conversion of adsorbed CH3CH(CH2)NC(CH3)NCH(CH3)CH3 and adsorbed oxygen into adsorbed CH3CH(CH)NC(CH3)NCH(CH3)CH3 and adsorbed OH on Co(0001)
functional: harmonic transition-state theory on rev-vdW-DF2
remark: this method missed its lab check on barriers
log10 of the site-normalized forward rate constant in s⁻¹ at unit coverages, 200 °C: 1.9
log10 of the site-normalized forward rate constant in s⁻¹ at unit coverages, 300 °C: 3.9
log10 of the site-normalized forward rate constant in s⁻¹ at unit coverages, 400 °C: 5.3
log10 of the reverse reaction rate per site in s⁻¹ at unit coverages and 300 °C: 5.2

c-[C(CC)CCH(O)CHCHCH]* + O* → c-[C(CC)CCH(O)CCHCH]* + OH* on Mo(111)
functional: harmonic transition-state theory on optB88-vdW//rev-vdW-DF2
remark: the same calculation in rev-vdW-DF2 missed its lab check on barriers
log10 of the site-normalized forward rate constant in s⁻¹ at unit coverages, 200 °C: -5.7
log10 of the site-normalized forward rate constant in s⁻¹ at unit coverages, 300 °C: -2.5
log10 of the site-normalized forward rate constant in s⁻¹ at unit coverages, 400 °C: -0.2
log10 of the reverse reaction rate per site in s⁻¹ at unit coverages and 300 °C: 5.5

the reaction AlCl* + H* → Al* + HCl* on Al/Ni-terminated NiAl(110)
functional: harmonic transition-state theory on rev-vdW-DF2
remark: this method missed its lab check on barriers
log10 of the site-normalized forward rate constant in s⁻¹ at unit coverages, 200 °C: -10.1
log10 of the site-normalized forward rate constant in s⁻¹ at unit coverages, 300 °C: -6.0
log10 of the site-normalized forward rate constant in s⁻¹ at unit coverages, 400 °C: -3.1
log10 of the reverse reaction rate per site in s⁻¹ at unit coverages and 300 °C: 12.0

the reaction PtF6* + SiI3* → PtF5* + SiFI3* on Si-terminated PtSi(011) (axes b < a < c)
functional: harmonic transition-state theory on optB88-vdW//rev-vdW-DF2
remark: the same calculation in rev-vdW-DF2 missed its lab check on barriers; a pose with a barely broken bond is lower; no saddle, as the path falls straight to the products; further bonds break past the saddle
log10 of the site-normalized forward rate constant in s⁻¹ at unit coverages, 200 °C: 13.0
log10 of the site-normalized forward rate constant in s⁻¹ at unit coverages, 300 °C: 13.1
log10 of the site-normalized forward rate constant in s⁻¹ at unit coverages, 400 °C: 13.1
log10 of the reverse reaction rate per site in s⁻¹ at unit coverages and 300 °C: 3.4

splitting of chemisorbed SiCl3OCH(CH3)2 into adsorbed SiCl2OCH(CH3)2 and a chlorine adatom on Si-terminated C54-type TiSi2(111)
functional: harmonic transition-state theory on rev-vdW-DF2
remark: this method missed its lab check on barriers
log₁₀ of the forward rate constant kf (s⁻¹) at 200 °C: 5.2
log₁₀ of the forward rate constant kf (s⁻¹) at 300 °C: 6.5
log₁₀ of the forward rate constant kf (s⁻¹) at 400 °C: 7.4
log10 of the reverse reaction rate per site in s⁻¹ at unit coverages and 300 °C: -0.2
log10 of the probability of reaction per surface impingement from the gas at 300 °C: -6.3

the reaction CHCCHC* → CHCCC* + H* on Al-terminated θ-CuAl2(001)
functional: harmonic transition-state theory on rev-vdW-DF2
remark: this method missed its lab check on barriers; the surface itself rearranges
log₁₀ of the forward rate constant kf (s⁻¹) at 200 °C: 2.5
log₁₀ of the forward rate constant kf (s⁻¹) at 300 °C: 4.4
log₁₀ of the forward rate constant kf (s⁻¹) at 400 °C: 5.8

reaction Co(Me-amd)2* → Co(CH3NC(CH3)NCH2)(Me-amd)* + H* on Al/Co-terminated CoAl(110), Me-amd: N,N'-dimethylacetamidinate
functional: harmonic transition-state theory on RPBE//rev-vdW-DF2
log₁₀ of the forward rate constant kf (s⁻¹) at 200 °C: 7.0
log₁₀ of the forward rate constant kf (s⁻¹) at 300 °C: 8.0
log₁₀ of the forward rate constant kf (s⁻¹) at 400 °C: 8.7
log10 of the reverse reaction rate per site in s⁻¹ at unit coverages and 300 °C: 0.1
log10 of the probability of reaction per surface impingement from the gas at 300 °C: -11.1

the reaction Al(CH2CHCH2)(CH3)2* → Al(CH3)2* + CH2CHCH2* on Al/Ir-terminated IrAl(110)
functional: harmonic transition-state theory on RPBE//rev-vdW-DF2
log₁₀ of the forward rate constant kf (s⁻¹) at 200 °C: 7.9
log₁₀ of the forward rate constant kf (s⁻¹) at 300 °C: 8.8
log₁₀ of the forward rate constant kf (s⁻¹) at 400 °C: 9.5
log10 of the reverse reaction rate per site in s⁻¹ at unit coverages and 300 °C: 3.9
log10 of the probability of reaction per surface impingement from the gas at 300 °C: -0.4

reaction Ru(dmbd)(CO)3* → Ru(dmbd)(CO)2* + CO* on Ru(0001) precovered with 0.6 dmbd per nm², 1.59 nm² cell, dmbd: 2,3-dimethylbutadiene
functional: harmonic transition-state theory on optB88-vdW//rev-vdW-DF2
remark: the same calculation in rev-vdW-DF2 missed its lab check on clean surfaces' barriers; a ligand is bound by another atom than usual; may be too fast, as any rise to the separated fragments isn't counted
log₁₀ of the forward rate constant kf (s⁻¹) at 200 °C: 9.0
log₁₀ of the forward rate constant kf (s⁻¹) at 300 °C: 9.6
log₁₀ of the forward rate constant kf (s⁻¹) at 400 °C: 10.0

AlF3* dissociation to AlF2* + F* at the (211) surface of rhodium
functional: harmonic transition-state theory on RPBE//rev-vdW-DF2
log₁₀ of the forward rate constant kf (s⁻¹) at 200 °C: 6.1
log₁₀ of the forward rate constant kf (s⁻¹) at 300 °C: 7.3
log₁₀ of the forward rate constant kf (s⁻¹) at 400 °C: 8.2
log10 of the reverse reaction rate per site in s⁻¹ at unit coverages and 300 °C: 10.4
log10 of the probability of reaction per surface impingement from the gas at 300 °C: -1.5

F-precovered Ir(111) (13.6 × 10¹⁴ F cm⁻²): N2* → 2 N*, simulation cell of 1.03 nm² in the surface plane
functional: harmonic transition-state theory on optB88-vdW//rev-vdW-DF2
remark: the same calculation in rev-vdW-DF2 missed its lab check on clean surfaces' barriers; the barrier may be too high, as the path starts above the reactants' lowest state
log₁₀ of the forward rate constant kf (s⁻¹) at 200 °C: -27.0
log₁₀ of the forward rate constant kf (s⁻¹) at 300 °C: -20.1
log₁₀ of the forward rate constant kf (s⁻¹) at 400 °C: -15.3
log10 of the reverse reaction rate per site in s⁻¹ at unit coverages and 300 °C: 5.6
decadic logarithm of the reactive sticking coefficient at 300 °C in the absence of blocking by the layer: -27.5

fragmentation of adsorbed CHCHC into CHC and CH adspecies on Si-terminated t-MoSi2(112)
functional: harmonic transition-state theory on RPBE//rev-vdW-DF2
remark: a much lower path may exist
log₁₀ of the forward rate constant kf (s⁻¹) at 200 °C: -14.2
log₁₀ of the forward rate constant kf (s⁻¹) at 300 °C: -9.4
log₁₀ of the forward rate constant kf (s⁻¹) at 400 °C: -6.1

OH* dissociation to H* and O* on the Cu(111) surface
functional: harmonic transition-state theory on optB88-vdW//rev-vdW-DF2
remark: the same calculation in rev-vdW-DF2 missed its lab check on barriers
log₁₀ of the forward rate constant kf (s⁻¹) at 200 °C: -3.0
log₁₀ of the forward rate constant kf (s⁻¹) at 300 °C: -0.2
log₁₀ of the forward rate constant kf (s⁻¹) at 400 °C: 1.8
log10 of the reverse reaction rate per site in s⁻¹ at unit coverages and 300 °C: 4.5

the reaction SiCl3CH3* → SiCl2CH3* + Cl* on Si-terminated NbSi2(10-12)
functional: harmonic transition-state theory on optB88-vdW//rev-vdW-DF2
remark: the same calculation in rev-vdW-DF2 missed its lab check on barriers
log₁₀ of the forward rate constant kf (s⁻¹) at 200 °C: 6.1
log₁₀ of the forward rate constant kf (s⁻¹) at 300 °C: 7.2
log₁₀ of the forward rate constant kf (s⁻¹) at 400 °C: 7.9
log10 of the reverse reaction rate per site in s⁻¹ at unit coverages and 300 °C: 0.1
log10 of the probability of reaction per surface impingement from the gas at 300 °C: -4.6

CH3C(CH2)NH2(a) → CH3C(CH2)NH(a) + H(a) on NiSi(111)-Ni/Si
functional: harmonic transition-state theory on optB88-vdW//rev-vdW-DF2
remark: the same calculation in rev-vdW-DF2 missed its lab check on barriers
log₁₀ of the forward rate constant kf (s⁻¹) at 200 °C: 1.7
log₁₀ of the forward rate constant kf (s⁻¹) at 300 °C: 3.7
log₁₀ of the forward rate constant kf (s⁻¹) at 400 °C: 5.2
log10 of the reverse reaction rate per site in s⁻¹ at unit coverages and 300 °C: -1.5
log10 of the probability of reaction per surface impingement from the gas at 300 °C: 0.0

SiHCH3* dissociation to SiCH3* + H* at the (110) surface of tungsten
functional: harmonic transition-state theory on RPBE//rev-vdW-DF2
log₁₀ of the forward rate constant kf (s⁻¹) at 200 °C: 13.0
log₁₀ of the forward rate constant kf (s⁻¹) at 300 °C: 13.0
log₁₀ of the forward rate constant kf (s⁻¹) at 400 °C: 13.0
log10 of the reverse reaction rate per site in s⁻¹ at unit coverages and 300 °C: 9.2